Q: What does ωB97X-D3(BJ) give for gaseous Nb(NH2)5⁻ (doublet, anion of: pentaamidoniobium)?
A: The shortest centre–ligand Nb–N bond distance is 2.041 Å, the largest Nb–N separation between centre and ligand is 2.090 Å, the minimum N-Nb-N angle is 88 deg and the widest N–Nb–N angle is 169 deg.

Q: What does r2SCAN give for cubic NbN [No. 225] (stretched along [100], otherwise unconstrained) (remark: in r2SCAN the structure is unstable, or nearly so, even before it's strained)?
A: The shortest Nb–N bond length at peak stress among bonds present in the unstrained crystal is 2.16 Å and the maximum Nb–N bond length at peak stress (bonds as defined in the unstrained crystal) is 2.48 Å.